Computed values

Compound; System; Method; Remark; Result
near-interface Si dangling bond backed by three O, SiO2 on Si0.75Ge0.25(110) strained to Si; 4.3 Å into the amorphous SiO2 from interface 2, total charge 0, reaction: Si-H + H′2 → Si-H′ + HH′; r²SCAN+rVV10; "one path at one site in one model; the same calculation in HSE06 missed its lab check"; "relative energy of the initial configuration (zero: neutral passivated defect alone + gaseous H2) 0.02 eV; E_TS − [E(neutral passivated site) + E(H2, gas)] 2.51 eV; energy of the final state with respect to the neutral passivated site alone and a free H2 molecule 0.11 eV"
Ga dangling bond back-bonded to three N atoms near the interface of SiO2 on the polar faces of Al0.25Ga0.75N; 0.6 Å into the Al0.25Ga0.75N from interface 1, the metal face, (0001), of Al0.25Ga0.75N against SiO2, total charge 0, reaction: Ga-H + H′2 → Ga-H′ + HH′; DFT-HSE06; "one path at one site in one model; not checked against measurements"; "relative energy of the initial configuration (zero: neutral passivated defect alone + gaseous H2) 0.04 eV; energy of the final state with respect to the neutral passivated site alone and a free H2 molecule 0.04 eV"
a Ga dangling bond (backed by two As and one O) near the interface of Al2O3 on cation-terminated In0.5Ga0.5As(001); 0.5 Å into the In0.5Ga0.5As from interface 2, the lower cation-terminated (001) face of In0.5Ga0.5As against Al2O3, total charge 0, reaction: among the atoms of Ga-H + H′2, a step that breaks In-H and H-H and forms Ga-H, In-O and H-H; HISS; "one path at one site in one model; the reactants have a lower arrangement; not checked against measurements"; relative energy of the initial configuration (zero: neutral passivated defect alone + gaseous H2) 0.85 eV